When a surface Rh atom (bonded to 9 Rh, and to Pt of the adsorbate; level with the adsorbate-free surface's top heavy atom; one of 2 alike) beside intact adsorbed Pt(MeCp)Me3 on bare Rh(111) (coverage 1.01 per nm²) is calculated with RPBE ΔSCF on r2SCAN+rVV10 geometries (remark: its lab check passed, but had no case like this; partly dissociated, with a bond stretched by over 18%), the Rh 3d5/2 BE (vs. EF, one-point calibration to experiment) is 306.73 eV and the rhodium 3d5/2 core-electron binding energy shift (ΔCEBE) from the same level in the substrate is -0.49 eV.